Calculated properties

We ran PBEsol on the neutral V_O defect (site 1 of 2) in tetragonal silicon dioxide (SiO2) in #82 (36-atom cell) and found that its calculated widest gap in the density of states around EF is 5.516 eV and its calculated energy separation between the highest filled and lowest empty states is 5.516 eV. As measured, undoped SiO2 (phase not stated) has a band gap of 9.0 eV (indirect).
When tetragonal BaSrCa2Nb4O12 in #107 is calculated with r²SCAN (remark: doubtful: it includes the strain energy of another functional's geometry), the mixing energy relative to BaCaNb2O6 and SrCaNb2O6 in the P4mm structure is 0.447 meV atom⁻¹.
We ran PBE+D3(BJ) on Si substituting for Ga in InGaS2 in P63mc (under +1.5% of biaxial strain in the (0001) plane, 12.5% Si) and found that its unit-cell parameter a is 3.777 Å, its lattice parameter c is 15.65 Å, its mean distance between the dopant and its 4 nearest neighbours is 2.319 Å and its ΔV_atom/V_atom is -0.500 %.
When the (100) surface of Co2GeSi in P21 (9.1 Å film) is calculated with PBE, the surface energy per unit area is 1.4 J m-2.
We ran PBE+D3 on the (10-10) surface of wurtzite AlP in P63mc (10.0 Å film) (remark: doubtful: it includes the strain energy of another functional's geometry) and found that its surface energy per unit area is 1.0 J m-2.
When the (010) surface of Mg3ZnCd2Te6 in Cm (20.4 Å film) is calculated with PBEsol+D3, the electron affinity (EA) is 3.7 eV.
We ran r²SCAN+rVV10 on monoclinic Lu2TaNbO8 in #3 and found that its calculated widest gap in the density of states around EF is 4.011 eV and its calculated energy separation between the highest filled and lowest empty states is 4.011 eV.
When Al substituting for Sn (next to 3 Ge and 1 Sn) in Sn2SiGe3 in P3m1 (1 in 12) is calculated with PBE, the unit-cell parameter a is 4.187 Å, the lattice parameter c is 21.15 Å, the mean distance between the dopant and its 4 nearest neighbours is 2.524 Å and the ΔV_atom/V_atom is -1.575 %.
We ran PET-MAD-S 1.6 (machine-learned potential) on tetragonal Ga4AlN5(100) in #82 (7.1 Å film) and found that its surface energy per unit area is 3.7 J m-2.
We ran HSE06@PBE on tetragonal MgZnO2(001) in #141 (4.3 Å film) and found that its ionization potential is 6.0 eV.
When the (111) face of palladium (Pd) (6.7 Å film) is calculated with PBE, the near-Fermi-level density of states (DOS, window half-width ≈ 0.2 eV) is 2.541 states/eV per atom.
When Bi substituting for Ge (4-fold site) in Ge5SiN8 in R-3m (1 in 10) is calculated with r²SCAN, the unit-cell parameter a is 5.864 Å, the lattice parameter c is 14.36 Å, the mean distance between the dopant and its 4 nearest neighbours is 2.120 Å and the ΔV_atom/V_atom is 5.613 %.